crystal & space group & case & functional & remark & result \\
\hline
Al₆Ga₂Ru & P31m & neutral Ru antisite on the Al site (Ru_Al) (13-fold site), 27 atoms per supercell, pure elements as reference & r2SCAN meta-GGA & - & defect formation energy -0.2 eV \\
IrBaP & P2₁3 & B on the P site (B_P), on 1 of 8 sublattice sites & r2SCAN+SOC & - & density of states within about 0.4 eV of the Fermi level 0.434 states/eV per atom \\
Zr₄GeC₂S & P6̄m2 & (112̄0) slab, film thickness 5.0 Å & r2SCAN+D3(BJ) & - & density of states within about 0.2 eV of the Fermi level 0.501 states/eV per atom \\
ZnCo₂V₂ & P4/mbm & - & HSE06 hybrid DFT & - & density of states within about 0.4 eV of the Fermi level 0.415 states/eV per atom \\
AlGa₅As₅Sb & Pm & Pb on the Al site (Pb_Al), on 1 of 4 sublattice sites & MACE-MPA-0 (machine-learned potential) & - & substitution energy 1.4 eV \\
Pd₂₅Zn₂Ta₉ & Immm & middle dopant pair & r2SCAN+SOC & - & density of states within about 0.4 eV of the Fermi level 0.402 states/eV per atom \\
Ga₂Pt₉Ta & P4/mmm & Pb on the Ga site (Pb_Ga), on 1 of 8 sublattice sites & r2SCAN+SOC & doubtful: it includes the strain energy of another functional's geometry & substitution energy 1.7 eV \\
ordered V₆Mo₀.₅W₀.₅ & P1̄ & - & PBEsol+DMFT & - & calculated band gap 0.0 eV \\
AlIrMo & - & slab model of the (001) surface, ~11 Å thick ({10-10} of the parent hexagonal lattice), outermost Al replaced by Cu & HSE06 hybrid DFT & - & calculated band gap 0.0 eV \\
WMoGe2Si2 & Amm2 & (010) surface, 4.6 Å film & DFT-LDA & doubtful: it includes the strain energy of another functional's geometry & surface energy 2.2 J/m² \\
Mo₅V₆Ti & Cmmm & (010) slab, film thickness 19.4 Å & HSE06 hybrid DFT & doubtful: it includes the strain energy of another functional's geometry & surface energy 2.9 J/m² \\
AlTaTi & P6₃/mmc & (101̄0) slab, film thickness 15.8 Å & r2SCAN+rVV10 & - & work function 4.0 eV \\
CrCu₂Se₄ & I4̄2m & two-dimensional (2D) nanosheet, 2 ML & DFT-LDA & - & electron affinity 4.8 eV \\
Ni₂Pd₂Pt₂Fe₄CoMn & Pm & - & GGA-PBEsol & - & volume 13 Å³ per atom \\
NiBaGe & Pnma & - & MS-PBEl & - & density of states within about 0.4 eV of the Fermi level 0.583 states/eV per atom \\
Pb₂Ag₅O₆ & P3̄1m & - & r2SCAN meta-GGA & - & density of states within about 0.4 eV of the Fermi level 0.104 states/eV per atom \\
NiIrV₆ & Pm3̄ & Co on the Ir site (Co_Ir), on 1 of 4 sublattice sites & GGA-PBEsol & - & density of states within about 0.4 eV of the Fermi level 1.061 states/eV per atom \\
ZnCa₄Ba & P4/mmm & neutral interstitial H atom (Hᵢ), 24-atom simulation cell & WC & - & density of states within about 0.4 eV of the Fermi level 1.132 states/eV per atom \\
Ca₆GeO₈ & Fm3̄m & neutral Ge antisite on the Ca site (Ge_Ca), 30 atoms per supercell, pure elements as reference & PET-OMat-S (machine-learned potential) & - & defect formation energy 4.3 eV \\
Sn₃ZrS₇Se & Pm & two-dimensional (2D) nanosheet, 1L & HSE06+D3 & - & electron affinity 5.6 eV \\
Sr2UAg2S5 & C2/m & - & r2SCAN meta-GGA & - & largest spin moment on one atom 2.088 μB \\
Y₂SiSe & R3̄m & (112̄0) slab, film thickness 12.1 Å & r2SCAN meta-GGA & - & density of states within about 0.2 eV of the Fermi level 0.292 states/eV per atom \\
Al₃Cu₈Ni & C2 & Au on the Cu site (Au_Cu) (site 5 of 5), on 1 of 32 sublattice sites & r2SCAN+SOC & doubtful: it includes the strain energy of another functional's geometry & substitution energy -0.1 eV \\
ordered GaSe₀.₅S₀.₅ & Cm & two-dimensional (2D) nanosheet, 2 ML & PET-MAD-S 1.6+D3(BJ) (machine-learned potential) & - & cleavage energy 0.3 J/m² \\
RhLa₂As₂ & P6₃/mmc & (112̄0) slab, film thickness 4.2 Å & r2SCAN meta-GGA & - & work function 3.6 eV \\
GdPd2In & Fm-3m & - & MS-B86bl & - & net moment 1.8 μB per atom \\
Co2Pd2Ni5 & - & (100) film, about 10 Å thick (on the ordered crystal's own axes), with Fe for the outermost Co & r2SCAN meta-GGA & - & work function 4.2 eV \\
AlTi₂ & I4/mmm & neutral interstitial H atom (Hᵢ), 27-atom simulation cell & HSE06 hybrid DFT & - & density of states within about 0.4 eV of the Fermi level 0.555 states/eV per atom \\
Ge2Bi2S2Te3 & R3m & neutral S-on-Te antisite (next to 6 Bi), 36-atom cell, from the pure elements & HSE06 hybrid DFT & doubtful: it includes the strain energy of another functional's geometry & defect formation energy -0.2 eV \\
Sc₆GeTe₂S₃ & C2 & - & r2SCAN meta-GGA & - & transverse speed of sound in a polycrystal 3.260 km/s; elastic Debye temperature 391.0 K \\
TaLi₇O₆ & R3 & Fe on the Li site (Fe_Li) (site 1 of 3), on 1 of 28 sublattice sites & HSE06 hybrid DFT & doubtful: it includes the strain energy of another functional's geometry & substitution energy 3.7 eV \\
InAgZr₂ & P4/mmm & (110) slab, film thickness 6.6 Å & r2SCAN+rVV10 & - & surface energy 1.7 J/m² \\